{"formula": "TiRu4Al3", "sg": "I4/mmm", "xc": "r2SCAN", "unscreened Drude plasma energy [eV]": 5.33, "smallest principal value of unscreened ħω_p [eV]": 4.72, "ħω of the lowest plasmon [eV]": 19.77, "total solar absorptance of an opaque surface [%]": 44, "VLT (10 nm film) [%]": 36, "width of the energy range where the principal components of Re ε differ in sign [eV]": 0.00}
{"formula": "Mn2WAl", "sg": "Fm-3m", "xc": "r2SCAN", "unscreened Drude plasma energy [eV]": 3.35, "total solar absorptance of an opaque surface [%]": 50, "VLT (10 nm film) [%]": 26, "avg. Im ε_inter for λ from 800 to 2500 nm": 24}
{"formula": "Pt5Cu4Zn", "sg": "P4/mmm", "xc": "r2SCAN", "unscreened Drude plasma energy [eV]": 6.65, "smallest principal value of unscreened ħω_p [eV]": 5.82, "Q_LSP (−ε′/ε″) at 633 nm": 0.63, "total solar absorptance of an opaque surface [%]": 31, "VLT (10 nm film) [%]": 29, "width of the energy range where the principal components of Re ε differ in sign [eV]": 0.00}
{"formula": "Nb12Al3Sn", "sg": "Pmmm", "xc": "r2SCAN", "unscreened Drude plasma energy [eV]": 3.10, "smallest principal value of unscreened ħω_p [eV]": 3.02, "ħω of the lowest plasmon [eV]": 18.98, "Q_LSP (−ε′/ε″) at 633 nm": 0.01, "total solar absorptance of an opaque surface [%]": 37, "VLT (10 nm film) [%]": 18}
{"formula": "Pr3Ag4Sn4", "sg": "Immm", "xc": "r2SCAN", "unscreened Drude plasma energy [eV]": 2.87, "smallest principal value of unscreened ħω_p [eV]": 2.15, "ħω of the lowest plasmon [eV]": 12.41, "total solar absorptance of an opaque surface [%]": 50, "VLT (10 nm film) [%]": 24, "width of the energy range where the principal components of Re ε differ in sign [eV]": 0.00}
{"formula": "BaIn2Ga2", "sg": "I4/mmm", "xc": "r2SCAN", "unscreened Drude plasma energy [eV]": 4.08, "smallest principal value of unscreened ħω_p [eV]": 2.84, "ħω of the lowest plasmon [eV]": 11.33, "total solar absorptance of an opaque surface [%]": 38, "VLT (10 nm film) [%]": 15, "width of the energy range where the principal components of Re ε differ in sign [eV]": 0.00}
{"formula": "ScRu2Al2", "sg": "P4/mbm", "xc": "r2SCAN", "unscreened Drude plasma energy [eV]": 3.79, "ħω of the lowest plasmon [eV]": 18.23, "total solar absorptance of an opaque surface [%]": 46, "VLT (10 nm film) [%]": 28, "width of the energy range where the principal components of Re ε differ in sign [eV]": 0.00, "avg. Im ε_inter for λ from 800 to 2500 nm": 32}
{"formula": "SrCa2PdPt8", "sg": "R-3m", "xc": "r2SCAN", "unscreened Drude plasma energy [eV]": 3.49, "smallest principal value of unscreened ħω_p [eV]": 2.35, "Q_LSP (−ε′/ε″) at 633 nm": 0.42, "total solar absorptance of an opaque surface [%]": 36, "VLT (10 nm film) [%]": 22, "width of the energy range where the principal components of Re ε differ in sign [eV]": 0.00}
{"formula": "Zr4C3N", "sg": "R-3m", "xc": "r2SCAN", "unscreened Drude plasma energy [eV]": 4.37, "smallest principal value of unscreened ħω_p [eV]": 3.22, "ħω of the lowest plasmon [eV]": 15.97, "interband absorption edge [eV]": 0.32, "total solar absorptance of an opaque surface [%]": 56, "VLT (10 nm film) [%]": 39}
{"formula": "Au3GeBi", "sg": "Imma", "xc": "r2SCAN", "unscreened Drude plasma energy [eV]": 5.46, "smallest principal value of unscreened ħω_p [eV]": 3.41, "ħω of the lowest plasmon [eV]": 10.51, "Q_LSP (−ε′/ε″) at 633 nm": 0.37, "total solar absorptance of an opaque surface [%]": 33, "VLT (10 nm film) [%]": 20}
{"formula": "Nb6InSi", "sg": "Pm-3", "xc": "r2SCAN", "unscreened Drude plasma energy [eV]": 3.95, "ħω of the lowest plasmon [eV]": 19.31, "total solar absorptance of an opaque surface [%]": 38, "VLT (10 nm film) [%]": 19, "avg. Im ε_inter for λ from 800 to 2500 nm": 50}
{"formula": "Sc2CoNiGa10", "sg": "P4/mmm", "xc": "r2SCAN", "unscreened Drude plasma energy [eV]": 4.80, "smallest principal value of unscreened ħω_p [eV]": 3.01, "ħω of the lowest plasmon [eV]": 14.95, "total solar absorptance of an opaque surface [%]": 40, "VLT (10 nm film) [%]": 16, "width of the energy range where the principal components of Re ε differ in sign [eV]": 0.00}
{"formula": "Y4PtAsSe2", "sg": "P2/m", "xc": "r2SCAN", "unscreened Drude plasma energy [eV]": 2.72, "smallest principal value of unscreened ħω_p [eV]": 2.29, "ħω of the lowest plasmon [eV]": 15.50, "total solar absorptance of an opaque surface [%]": 61, "VLT (10 nm film) [%]": 59, "width of the energy range where the principal components of Re ε differ in sign [eV]": 0.00}
{"formula": "MgZn5Ga8", "sg": "I-4", "xc": "r2SCAN", "unscreened Drude plasma energy [eV]": 3.40, "ħω of the lowest plasmon [eV]": 13.43, "Q_LSP (−ε′/ε″) at 633 nm": 0.58, "total solar absorptance of an opaque surface [%]": 23, "VLT (10 nm film) [%]": 7, "width of the energy range where the principal components of Re ε differ in sign [eV]": 0.00}
{"formula": "TmNiGa2", "sg": "Cmcm", "xc": "r2SCAN", "unscreened Drude plasma energy [eV]": 4.14, "smallest principal value of unscreened ħω_p [eV]": 3.40, "ħω of the lowest plasmon [eV]": 14.74, "Q_LSP (−ε′/ε″) at 633 nm": 0.12, "total solar absorptance of an opaque surface [%]": 44, "VLT (10 nm film) [%]": 25}
{"formula": "Ti5MnIr4", "sg": "P4/mmm", "xc": "r2SCAN", "unscreened Drude plasma energy [eV]": 3.52, "smallest principal value of unscreened ħω_p [eV]": 2.40, "ħω of the lowest plasmon [eV]": 12.90, "total solar absorptance of an opaque surface [%]": 42, "VLT (10 nm film) [%]": 14, "width of the energy range where the principal components of Re ε differ in sign [eV]": 0.00}